PBEsol+D3(BJ) run on CsRbMg2As2 (P4mm) (remark: doubtful: it includes the strain energy of another functional's geometry) finished: heat of formation = -0.7 eV per atom
PET-OMAD-S (machine-learned potential) run on WMo₂ (Fmmm) finished: heat of formation = 0.0 eV per atom
PBEsol run on SbInO3 (Pnma) finished: heat of formation = -1.4 eV per atom
r²SCAN+D3(BJ) run on ZrTiN₂ (Pmmn) finished: heat of formation = -2.0 eV per atom
MS2 run on ZrPdAuSn (F-43m) (remark: doubtful: it includes the strain energy of another functional's geometry) finished: heat of formation = -0.6 eV per atom
r2SCAN run on HfZrTa2Si2 (I4mm) finished: heat of formation = -0.7 eV per atom
r2SCAN run on Sb₂S₅ (C2/c) finished: heat of formation = 0.0 eV per atom
AM05 run on Cs₂Rb₂NaLi₃S₄ (Fmm2) finished: heat of formation = -1.1 eV per atom